Sn4Cd2Te5S [Cmmm] / HISS (remark: doubtful: the cell and its end members may not have kept one structure) / energy of mixing from Sn2CdS3 and Sn2CdTe3 in the I4/mmm structure: 19.11 meV/atom